Crystal  Symmetry  Case  Method  Remark  Result  experiment
WNbSSe₃  P3m1  -  rev-vdW-DF2  -  density of states within about 0.4 eV of the Fermi level 0.394 states/eV per atom  -
Sr2Pt2Cd  Immm  (100) surface, 6.8 Å film  CHGNet 0.3.0 (machine-learned potential)  -  surface energy 0.57 J/m²  -
ordered Ga₀.₈Al₀.₂As  Imm2  (100) facet, 4.0 Å film  PBEsol  doubtful: the k-points may have missed a band edge, or a crossing of bands  calculated smallest direct gap 1.621 eV  Ga0.8Al0.2As (alloy, F-43m): band gap = 1.7 eV (film, host layers of quantum well solar cell)
BeGeAs₂  R3m  (112̄0) facet, 7.6 Å film  r2SCAN  -  electron affinity 4.78 eV  -
lithium metaborate (LiBO₂)  I4̄2d  (110) facet, 7.4 Å film  PBE  -  mean distance to the nearest neighbour 1.554 Å; distance between the film's outermost nuclei 6.508 Å; shortest distance between two atoms 1.324 Å  -
Cu₂Ru₄Ta₃Ti₃  P3̄m1  -  PBE  -  elastic constant C33 324.8 GPa; elastic constant C44 55.97 GPa; Poisson's ratio (Hill average) 0.354; longitudinal speed of sound in a polycrystal 5.184 km/s; transverse speed of sound in a polycrystal 2.464 km/s; elastic Debye temperature 333.2 K  -
TaTiSi₂  P6̄m2  neutral missing tantalum atom (v(Ta)), 36-atom cell  r2SCAN+D3(BJ)  -  density of states within about 0.4 eV of the Fermi level 0.481 states/eV per atom  -
ilmenite-type magnesium metastannate  R3̄  (0001) facet, 14.3 Å film  rigid-ion Morse (force field)  -  surface energy 0.98 J/m²  -
TaZrO₄  I4₁md  -  SevenNet-0 (machine-learned potential)  -  formation energy -2.97 eV per atom  -
LiNbO3  C2/c  -  PBEsol  -  shortest distance between two atoms 1.886 Å  -
BiSbSTe₂  R3m  -  PET-OMat-S+D3(BJ) (machine-learned potential)  -  formation energy -0.20 eV per atom  -
Ga2AlAs3  Imm2  (010) surface, 12.1 Å film  MS2  -  ionization potential 5.34 eV  -
MgSiO3  C2/m  (100) surface, 10.3 Å film  HSE06@PBE  -  ionization potential 7.91 eV  -
WMoSe2Te2  P3m1  neutral Mo-on-Te antisite (next to 3 Mo), 24-atom cell  PBE  -  net spin moment of the cell 2 μB; largest spin moment on one atom 1.734 μB  -
Mg3NH3  Pm-3m  neutral N vacancy, 56-atom cell  PBEsol  -  largest spin moment on one atom 0.020 μB  -
BiBa₂SbO₄Cl₂  Amm2  -  HSE03  -  calculated band gap 3.89 eV  -